Calculated properties

an O vacancy with added SH near the interface of amorphous Al2O3 on amorphous InGaZnO4, 0.6 Å into the amorphous Al2O3 from interface 1 / r2SCAN (remark: one site in one model; the glass itself may hold the carrier; the passivant doesn't stay bonded at the defect; the defect moves or rebonds away from this site; includes a wider rearrangement of the stack; its depth differs with its charge; the same calculation in HSE06 missed its lab check) / Et − Ev (+5/+3), a-InGaZnO4: 0.35 eV
substitutional C on an O site with added F near the amorphous SiO2/amorphous InGaZnO4 interface, at a depth of 5.4 Å in amorphous InGaZnO4 from interface 1 / HSE06 (remark: one site in one model; a metastable level; the glass itself may hold the carrier; includes a wider rearrangement of the stack; an unsure charge correction; this method missed its lab check) / Et − Ev (+4/+3), a-InGaZnO4: 0.79 eV
O_i point defect near the interface of a-HfO2 on a-InGaZnO4, 3.2 Å into the amorphous HfO2 from interface 2, bonded to 1 Hf + 1 O at charge +2, bonded to 1 Ga + 2 In + 1 Zn at charge -2 / HSE06 (remark: one site in one model; a metastable level; the glass itself may hold the carrier; the defect moves or rebonds away from this site; not converged with the cell's size; its depth differs with its charge; this method missed its lab check) / Et − Ev (-1/-2), a-InGaZnO4: 0.86 eV / separation between the amorphous InGaZnO4 conduction-band edge and the -1/-2 trap level, EC − Et: 1.76 eV / Et − Ev (-1/-2), a-HfO2: 0.36 eV / separation between the amorphous HfO2 conduction-band edge and the -1/-2 trap level, EC − Et: 5.19 eV